TiCuAgF8 (P3m1) (at 16 GPa) was studied in DFT-r2SCAN, where its dilatation ΔV/V equals -11.83 %.

Hf2Zr2CN3 (P3m1) (at 3 GPa) was studied in DFT-r2SCAN, where its dilatation ΔV/V equals -1.131 %.

MgCd2Zn4Te7 (R3m) (at 4 GPa) was studied in DFT-HSE06, where its dilatation ΔV/V equals -7.478 %.

Within DFT-r2SCAN, Al₂NP (R3m) (at p = 8 GPa) is found to have a dilatation ΔV/V of -5.684 %.

Ga2TeS (P4/mmm) (at 2 GPa) was studied in DFT-r2SCAN, where its dilatation ΔV/V equals -2.886 %.